## diamond cubic Si, S$_{Si}$–Va$_{Si}$ center, Q = +1, S = 1/2, point group ~Cs
PBEsol on HSE06 geometries results
net unpaired spin on all sulfur atoms combined: 0.01 electrons
net unpaired spin on all silicon atoms combined: 0.99 electrons